Computed values

FeGaN$_{2}$ (space group P$\bar{4}$m2) | vdW-DF3-opt2 (remark: doubtful: the cell and its end members may not have kept one structure) | energy of mixing from GaN and FeN in the F-43m structure 327.2 meV/atom
Fe$_{3}$GaN$_{4}$ (space group P$\bar{4}$3m) | RPA@r2SCAN (remark: doubtful: a missing or small moment may come from starting with too little spin, or none) | energy of mixing from GaN and FeN in the F-43m structure 209.2 meV/atom
FeGa$_{3}$N$_{4}$ (space group P$\bar{4}$3m) | HSE06 hybrid DFT (remark: not the ground state; doubtful: it includes the strain energy of another functional's geometry) | energy of mixing from GaN and FeN in the F-43m structure -117.7 meV/atom